Computed values

When Li at the Al position (LiAl) in AlN (aluminum nitride) (charge -1, spin 1/2, about C3v symmetry, nucleus: N with 3 Al at 1.82 to 1.85 Å and 1 Li at 1.95 Å, 3.34 Å from the atom with the most spin, mean of 3 alike) is calculated with DD-PBE0 on HSE06 geometries, the isotropic ¹⁴N hyperfine coupling a is 2.67 MHz, the axial ¹⁴N hyperfine coupling b (A∥ = a + 2b) is 1.85 MHz and the net spin on the atom (in its Voronoi cell) is 0.034 electrons.